We ran r2SCAN meta-GGA on tetragonal AlOs [P4/nmm] and found that its net magnetic moment μ is 0.00 Bohr magnetons per atom. When orthorhombic LiPO₃ (lithium metaphosphate) [Aem2] is calculated with HSE06 hybrid DFT, the net magnetic moment μ is 0.00 Bohr magnetons per atom. When Y2Pt3Si [Pmmn] is calculated with r2SCAN meta-GGA, the net magnetic moment μ is 0.00 Bohr magnetons per atom. When orthorhombic SiO₂N [Imma] is calculated with r2SCAN meta-GGA, the net magnetic moment μ is 0.00 Bohr magnetons per atom. When orthorhombic Ga₆Fe₆Hf [Immm] is calculated with r2SCAN meta-GGA, the net magnetic moment μ is 1.11 Bohr magnetons per atom. We ran r2SCAN+U+rVV10 on NiCrO3 [R3c] and found that its net magnetic moment μ is 0.80 Bohr magnetons per atom. We ran r2SCAN+rVV10 on BaAg2SiTe4 [I222] and found that its net magnetic moment μ is 0.00 Bohr magnetons per atom. When orthorhombic AlRuZr [Cmcm] is calculated with r2SCAN meta-GGA (remark: the magnetic order is undecided), the net magnetic moment μ is 0.13 Bohr magnetons per atom.